Simulation summary

crystal  space group  theory  spectral reflectance R(λ) at 450 nm [%]  spectral reflectance R(λ) at 550 nm [%]  spectral reflectance R(λ) at 633 nm [%]  spectral reflectance R(λ) at 650 nm [%]
Pd4AgGa  Cmmm  r2SCAN meta-GGA  51  57  63  64